Computed values

Crystal, Space group, System, Method, Remark, Work function [eV], experiment
NbW2Mo3(010) surface, Cmm2, slab thickness = 9.0 Å, PBE, -, 4.58, -
VGe2, P6222, "(0001) surface, 10.9 Å film", PBEsol, -, 4.34, -
ReWS4, Pm, "2D slab, number of layers: 1", PBE, -, 4.37, -
Rh, -, "(11-20) thin film, thickness ~8 Å, Mo replacing the outermost Rh atoms", PBE, -, 4.03, -
In2AsBi, P4mm, "sheet, 2 layers", r²SCAN, doubtful, 4.17, -
Au, Fm-3m, "(111) surface, 14.2 Å film", rSCAN, -, 5.26, "work function = 5.31 eV (fcc, (111) face)"
IrPd2NiGe2(001) surface, P-4m2, slab thickness = 6.4 Å, PBEsol, -, 4.78, -
bcc In(111) surface, -, slab thickness = 9.9 Å, PBE, -, 3.77, "In (tetragonal, I4/mmm): work function = 4.12 eV"
NiZnAl4, I422, "(100) surface, 12.1 Å film", LDA, -, 4.43, -
ordered Mg0.5Cd0.5, -, "(110) thin film, with a thickness of about 8 Å", r2SCAN+D3(BJ), -, 3.89, -
CaNi2Si, P63/mmc, "(10-10) surface, 6.8 Å film", PBE, -, 3.50, -
RuNi, -, "(101) thin film, ~8 Å slab cut parallel to {111} of the cubic parent structure, with Ag occupying the outermost Ni sites", PBE+SOC, -, 4.32, -